| formula | system | theory | result |
|---|---|---|---|
| Al(NMe2)3 adsorbed on bare Rh(111) | molecular adsorption, coverage 1.01 nm⁻² | vdW-DF2 | min. d(Al–Rh), adsorbate Al to surface Rh 2.61 Å |
| Al(N(CH3)3) adsorbed on Al/Rh-terminated RhAl(110) | - | rev-vdW-DF2 | minimum bond length from adsorbed-species aluminum to surface rhodium 2.35 Å; shortest bond between an Al atom of the adsorbate and an Al atom of the surface 2.82 Å; intramolecular Al–N bond length of the adsorbed species 2.04 Å; intramolecular C–N bond length of the adsorbed species 1.49 Å |